DFT results

| Formula | Symmetry | Case | Functional | Remark | Substitution energy [eV] |
|---|---|---|---|---|---|
| tetragonal RbCu4S3 (rubidium copper sulfide) | P4/mmm, no. 123 | K substitutional on Rb, 1 in 4 | DFT-PBE | - | 0.01 |
| Ge3Si3N8 | C2 | C substituting for N (site 2 of 4), 1 in 16 | LAK | doubtful: it includes the strain energy of another functional's geometry | 2.72 |
| rhombohedral Ga2AlN3 (gallium aluminum nitride) | R3, no. 146 | Si substitutional on Ga (site 2 of 2), 1 in 16 | PET-OMAD-S (machine-learned potential) | - | -1.31 |
| InSbSTe2 | R3m | P substituting for Te (next to 3 Sb), 1 in 14 | SevenNet-l3i5 (machine-learned potential) | doubtful: it includes the strain energy of another functional's geometry | 0.29 |
| cubic intermetallic YAuCu4 | F-43m, no. 216 | Sc substitutional on Y, 1 in 4 | vdW-DF-cx | doubtful: it includes the strain energy of another functional's geometry | 0.20 |
| trigonal MoSTe | P-3m1, no. 164 | P substitutional on S, under -0.8% of biaxial strain in the (0001) plane (on the ordered crystal's own axes), 1 in 8 | PBE+D3(BJ) | - | 1.40 |
| monoclinic Hf5C2N3 | C2/m, no. 12 | B substitutional on N (site 2 of 2), 1 in 9 | rSCAN | doubtful: it includes the strain energy of another functional's geometry | 2.73 |
| hexagonal intermetallic Ti5Ga4 | P6_3/mcm, no. 193 | Ge substitutional on Ga (9-fold site), 1 in 16 | DFT-PBEsol | - | -0.74 |
| tetragonal SnS2 (tin sulfide) | I4_1/amd, no. 141 | Cl substitutional on S, 1 in 16 | DFT-PBEsol | - | -0.56 |
| trigonal ordered Ge0.75Si0.25 | P3m1, no. 156 | P substitutional on Ge (site 5 of 9), 1 in 27 | RPBE | doubtful: it includes the strain energy of another functional's geometry | 0.44 |
| hexagonal GaN | - | Fe substitutional on Ga, 1 in 24 | r2SCAN+rVV10 | - | 1.67 |
| tetragonal K2PdCl4 (potassium palladium chloride) | P4/mmm, no. 123 | Sb substitutional on Pd, 1 in 4 | SCAN | doubtful: it includes the strain energy of another functional's geometry | 0.48 |